DFT results

borophosphosilicate glass (BPSG) with 3 B and 2 P atoms per 14 Si atoms (Si28B6P4O75 cell), reaction Si-O + HCl → Si-Cl + H-O of one molecule with one Si-O bond, in the product structure for one 1.61 Å bond of the attacked SiO4 unit, selected for low transition-state energy, the leaving O bridging 2 Si at an angle of 140° by r²SCAN+rVV10 (remark: the glass is a bond-switching model; the attacked bond doesn't fully break) => distance from the attacked Si to the leaving O 1.76 Å, distance from the attacked Si to the molecule's Cl 2.41 Å, distance from the molecule's Cl to the transferred H 3.64 Å, distance from the leaving O to the transferred H 1.10 Å